{"formula": "otherwise H-covered diamond(001)-2×1", "case": "reaction C2H4(g) → C2H4* (addition to dangling bonds; one C atom bonds to the bare site) at a bare C atom, a neighbouring C bears H, 1.01 nm² cell", "xc": "r2SCAN+rVV10", "C-C bond length of the newly formed bond in the product [Å]": 1.57}
{"formula": "otherwise hydrogen-terminated 4H-SiC(0001) surface with steps one bilayer high", "case": "reaction C2H2(g) → C2H2* (addition to dangling bonds; one C atom bonds to each site) at two neighbouring atoms of a step's edge (bare C and bare C), 2.62 nm² cell", "xc": "r2SCAN+rVV10", "product C-C bond distance (shorter of the two bonds formed) [Å]": 1.52, "d_C–C in the final state (FS), longer of two bonds formed [Å]": 1.52}